K3NaW2O8 (C2/c, monoclinic); hybrid DFT (HSE06); theoretical least direct gap: 6.64 eV
FeSi-type OsSi (P213); the study of doping limits (r2SCAN, against HSE06's band edges); n-type doping limit below the conduction-band bottom: 0.36 eV; p-type doping limit above the valence-band top: -0.86 eV; lower doping limit: -0.86 eV